Q: What does PBE+U give for ZnInMnO4 [Imma]?
A: The cell parameter a is 5.999 Å, the b lattice parameter is 6.256 Å and the cell parameter along the c axis is 9.197 Å.

Task: estimate the PET-OMat-S (machine-learned potential) result for MoCoGe [P-62m].
Answer: frequency of the lowest Γ-point optical mode (negative values denote imaginary frequencies) 96.07 cm-1

Q: What does DFT (PBEsol) give for Cu2ZnSnO4 [P-3m1, #164] ((0001) in-plane biaxial strain of +1.5%)?
A: The cell parameter a is 3.296 Å, the cell parameter along the c axis is 11.32 Å, the mass per unit volume is 5.849 g/cm3, the average nearest-neighbour interatomic distance is 1.886 Å, the shortest O–X distance (X in the first shell) is 1.759 Å and the distance from oxygen to the furthest atom in its first coordination sphere is 1.869 Å.

Q: What does Stillinger-Weber (force field) give for Cd4HgTe5 [R3m] (-0.8% biaxial strain in the (0001) plane)?
A: The atomic volume is 33.6 Å3/atom.

Task: estimate the DFT (PBEsol) result for SbFeSe3 [R3, #146] (uniaxial strain ∥ [11-20]: +0.8%).
Answer: average lateral strain -0.285 %

Experimentally, Pd (Fm-3m) has a shear modulus of 43 GPa (polycrystal, coarse-grained, fully dense), a Young's modulus of 117 GPa (99.5% purity), a C11 of 221 GPa (fcc, single crystal), a C12 of 173.5 GPa (single crystal) and a C44 of 71.7 GPa (single crystal).
Task: estimate the SevenNet-l3i5 (machine-learned potential) result for Pd [Fm-3m].
Answer: polycrystalline shear modulus in the Voigt-Reuss-Hill approximation 53.12 GPa, aggregate Young's modulus Y (VRH) 144.0 GPa, single-crystal elastic constant C11 203.9 GPa, single-crystal elastic constant C12 147.3 GPa and single-crystal elastic constant C44 80.79 GPa

Task: estimate the MS2 result for AuCu [P-6m2, #187].
Answer: density of electronic states g(E) within roughly 0.2 eV on either side of the Fermi level 0.307 states/eV per atom and mean Fermi velocity ⟨vF⟩ 11.08 10⁵ m/s

Task: estimate the DFT (PBEsol) result for VMo2N3 [P63/mmc, #194].
Answer: enthalpy of formation -0.87 eV per atom